Calculated properties

Task: estimate the r²SCAN+rVV10 result for a random solid solution of WSSe (space group P63/mmc, #194).
Answer: mean W–S NN distance 2.41 Å and mean W–Se NN distance 2.53 Å